Computed values

[r2SCAN+rVV10] PbI₂ (plumbous iodide) [Pnma]: magnetization M = 0.00 μB/atom
[HSE06, on the structure from r2SCAN, of the electrons alone, at long wavelengths] Rb6W2MoO12 [C2/m]: HSE06 refractive index = 1.583, HSE06 birefringence = 0.015
[r2SCAN] ferroelectric lithium metaniobate: theoretical density = 4.64 g/cm^3, ΔE vs. competing phases = -27 meV atom⁻¹, cohesive energy = 6.10 eV per atom; vs experiment: density = 4700 kg/m³ (single crystal, trigonal 3m)
[r2SCAN, from the optical spectrum] WGaAl₄ [P6₃22]: ħω_p (Drude) = 3.96 eV
[r2SCAN] Ca₃Al₂As₄ [C2/c]: mean atomic volume = 24.2 Å³/atom
[r2SCAN+rVV10] K2AuAs [Cmcm]: theoretical density = 5.08 g/cm^3, ΔE vs. competing phases = -58 meV atom⁻¹, cohesive energy = 2.78 eV per atom
[PBEsol with the coupling to phonons] NaMgPdH₆ [F-43m]: electronic specific heat coefficient γ = 11.47 mJ/(mol K²)
[r2SCAN] MgV₂CN₂ [P-3m1]: shear modulus μ = 191 GPa, Young modulus = 461 GPa